DFT results

Compound; Symmetry; Case; Method; Result
Hf2Mo3Si4 (hafnium molybdenum silicide); P2_1/c, no. 14; (010)-oriented surface, 13.4 Å film; HSE06; D(E) averaged from about 0.2 eV below to about 0.2 eV above EF 0.383 states/eV per atom
Cr2GaC (chromium gallium carbide); R3m, no. 160; -; PBEsol; "D(E) averaged from about 0.2 eV below to about 0.2 eV above EF 0.715 states/eV per atom; mean Fermi velocity ⟨vF⟩ 2.854 10⁵ m/s; G_Hill 139.6 GPa; polycrystalline Young's modulus (Hill) 342.2 GPa; single-crystal elastic constant C11 387.6 GPa; single-crystal elastic constant C12 97.75 GPa"
TiCrC (titanium chromium carbide); R3m, no. 160; (11-20)-oriented surface, 7.4 Å film; PBEsol; D(E) averaged from about 0.2 eV below to about 0.2 eV above EF 0.827 states/eV per atom
Hf3Zn2In; -; (101) film, about 12 Å thick ({301} on the underlying tetragonal axes), with Al for the outermost Zn; PBEsol; D(E) averaged from about 0.2 eV below to about 0.2 eV above EF 1.027 states/eV per atom